Simulation summary

* Hf<sub>4</sub>NbC<sub>2</sub>N<sub>3</sub> (Cm, No. 8), hydrogen atom occupying a carbon lattice site (site 1 of 2), sublattice concentration 1/6: PET-MAD-S 1.6 (machine-learned potential) substitution energy 1.79 eV
* NaScIn<sub>2</sub>Cl<sub>6</sub> (R3, No. 146), magnesium atom occupying an indium lattice site (site 2 of 2), sublattice concentration 1/8: MACE-MPA-0 (machine-learned potential) substitution energy -1.13 eV
* Mg<sub>2</sub>Pd<sub>9</sub>In (P4/mmm, No. 123), tin atom occupying an indium lattice site, sublattice concentration 1/4: r2SCAN substitution energy -0.06 eV
* SrPdBi<sub>2</sub>O<sub>6</sub> (R3, No. 146), tellurium atom occupying a bismuth lattice site (site 2 of 2), sublattice concentration 1/8: SCAN+rVV10 (remark: doubtful: it includes the strain energy of another functional's geometry) substitution energy 0.97 eV
* MnBiAsO5 (P-1), Ni substituting for Mn, 1 in 4: HSE06 substitution energy 1.20 eV
* Cu<sub>2</sub>NiZnTe<sub>4</sub> (I-42m, No. 121), selenium atom occupying a tellurium lattice site, sublattice concentration 1/16: r2SCAN substitution energy -0.31 eV
* Zr2TiSn (P4/mmm), Ta substituting for Zr, 1 in 16: HSE06 (remark: doubtful: it includes the strain energy of another functional's geometry) substitution energy 0.57 eV
* A15 V<sub>3</sub>Pd (Pm-3n, No. 223), platinum atom occupying a vanadium lattice site, sublattice concentration 1/24: PET-OMat-S (machine-learned potential) substitution energy -0.81 eV
* Ag<sub>2</sub>SnSiTe<sub>4</sub> (Fmm2, No. 42), copper atom occupying a tin lattice site, sublattice concentration 1/4: HSE06 (remark: doubtful: it includes the strain energy of another functional's geometry) substitution energy 0.29 eV
* Hf2ZnSi (P-1), Ni substituting for Si, 1 in 8: HSE06 (remark: doubtful: it includes the strain energy of another functional's geometry) substitution energy 1.90 eV
* ScPt<sub>5</sub>Pd<sub>2</sub> (C2/m, No. 12), gold atom occupying a platinum lattice site (next to 8 Pt and 4 Sc), sublattice concentration 1/20: PBEsol substitution energy 0.59 eV
* fluorite-type platinum dialuminide (Fm-3m, No. 225), tin atom occupying a platinum lattice site, sublattice concentration 1/16: r²SCAN+rVV10 (remark: doubtful) substitution energy 2.75 eV
* 6H-BaFeO<sub>3</sub> (P6<sub>3</sub>/mmc, No. 194), arsenic atom occupying an iron lattice site (site 2 of 2), sublattice concentration 1/6: r2SCAN (remark: doubtful) substitution energy -0.23 eV
* In<sub>5</sub>GaPSb<sub>5</sub> (Cm, No. 8), cadmium atom occupying an indium lattice site (site 1 of 5), sublattice concentration 1/15: N12 substitution energy 0.44 eV
* AgCuHgSiSe<sub>4</sub> (I-4, No. 82), indium atom occupying a mercury lattice site, sublattice concentration 1/4: PET-OMat-S (machine-learned potential) substitution energy -0.31 eV
* Z-phase NbCrN, tin atom occupying a chromium lattice site, sublattice concentration 1/8: HSE06 substitution energy 1.66 eV
* La<sub>3</sub>Sn<sub>4</sub>Bi (I4/mcm, No. 140), germanium atom occupying a bismuth lattice site, sublattice concentration 1/4: PET-OMAD-S (machine-learned potential) substitution energy -0.18 eV
* Pd4AgO8 (C2/m), S substituting for O (site 2 of 3), 1 in 16: r²SCAN+D3(BJ) substitution energy 0.15 eV
* stannite copper cadmium germanium selenide (I-42m, No. 121), lead atom occupying a germanium lattice site, sublattice concentration 1/8: rMS-RPBEl (remark: doubtful: it includes the strain energy of another functional's geometry) substitution energy 0.49 eV
* ordered ZnS<sub>0.75</sub>Se<sub>0.25</sub> (Pmc2<sub>1</sub>, No. 26), boron atom occupying a zinc lattice site (site 2 of 4), sublattice concentration 1/16: PBEsol substitution energy 3.31 eV
* Mn3Ni (Fmmm), Co substituting for Ni, 1 in 8: r2SCAN (remark: doubtful) substitution energy 0.17 eV
* Pd<sub>12</sub>AgSn<sub>3</sub> (P4/mmm, No. 123), bismuth atom occupying a tin lattice site (site 1 of 2), sublattice concentration 1/6: PBEsol substitution energy 1.05 eV
* Al<sub>3</sub>AsSb<sub>2</sub> (Pm, No. 6), zinc atom occupying an aluminum lattice site (site 4 of 6), sublattice concentration 1/12: PET-MAD-S 1.6 (machine-learned potential) substitution energy 0.55 eV
* Ba<sub>2</sub>GeSe<sub>4</sub> (P2<sub>1</sub>/m, No. 11), tellurium atom occupying a selenium lattice site (site 2 of 3), sublattice concentration 1/16: PBEsol substitution energy 0.55 eV